{"formula": "Sr2PI", "sg": "#166", "xc": "PET-OMAD, quasi-harmonic to first order (on a structure that the potential relaxed and DFT didn't)", "mean linear thermal expansion at 300 K by a learned potential [10⁻⁶/K]": 22.3, "mean Grüneisen parameter at 300 K by a learned potential": 1.58, "thermal expansion along a at 300 K by a learned potential [10⁻⁶/K]": 11.0, "thermal expansion along b at 300 K by a learned potential [10⁻⁶/K]": 11.0, "thermal expansion along c at 300 K by a learned potential [10⁻⁶/K]": 44.9}